Computed values

Q: What does r2SCAN+rVV10 give for the WIn7Ni14Te14 (0001) surface in P6_3/m (non-spin-polarized)?
A: The E_surf is 0.7 J/m².

Task: estimate the r2SCAN+U ΔSCF, scaled to measurement result for CaBa3KB3N6 in R-3m.
Answer: est. first 4f-to-5d transition energy of Ce(III) in absorption 2.42 eV

Task: estimate the DFT-r2SCAN result for PdSr4Se3 in R-3m.
Answer: net magnetization 0.0 μ_B/atom

Task: estimate the DFT-r2SCAN result for Ba4Ta6O13 in I4/mmm.
Answer: calculated band gap 0.0 eV

Q: What does DFT-r2SCAN give for CoMo2As3 in P2_1/m?
A: The heat of formation is -0.2 eV atom⁻¹.

Task: estimate the r2SCAN+rVV10 result for FeLi2O4 in Fd-3m.
Answer: net magnetization 0.0 μ_B/atom

Q: What does PBE0 give for Sc2Ba2O5 in Ima2?
A: The calculated minimum direct band gap is 5.03 eV, the calculated fundamental gap including spin–orbit effects is 5.02 eV, the mass per unit volume is 5.06 g/cm³ and the energy above the lowest-energy combination of other phases is 24 meV/atom.

Task: estimate the DFT-r2SCAN result for the TaMgLaSrO6 (010) surface in P2_1.
Answer: E_surf 1.5 J/m²

Q: What does DFT-HSE06 give for Ru2SrBa3O9 in P6_3/mmc?
A: The calculated band gap is 2.6 eV.

Q: What does derived from HSE06, and from the study of doping limits (r2SCAN, against HSE06's band edges) give for KSiTe2 in Fmm2?
A: The energy difference between the n-type and p-type doping limits is 0.82 eV.

Task: estimate the BEEF-vdW, on RPBE's structures result for the Hf4Ge2N3 (0001) surface in P-3m1 (slab: large).
Answer: H adsorption energy (BEEF-vdW) -0.05 eV, adsorption energy ΔE_ads of OH calculated with the BEEF-vdW functional -0.07 eV and BEEF-vdW adsorption energy of H relative to that of OH 0.02 eV

Q: What does DFT-r2SCAN give for LiLa4Cu3O4Se4 in P-42m?
A: The V/N is 18 Å³/atom.

Q: What does DFT-r2SCAN give for the lithium orthotantalate (230) surface in Pmn2_1?
A: The E_surf is 0.6 J/m².

Q: What does HSE06+D3 give for GaScTeS2 in P-3m1?
A: The calculated band gap is 1.8 eV.

Q: What does DFT-HSE06 give for NiPr2BaO5 in P4/mbm (remark: 4f levels left out)?
A: The calculated band gap is 4.1 eV.

Task: estimate the DFT-r2SCAN result for TaSr2Na3O6 in C2/m.
Answer: mass per unit volume 5.05 g/cm³, energy above the lowest-energy combination of other phases 22 meV/atom and cohesive energy 5.30 eV atom⁻¹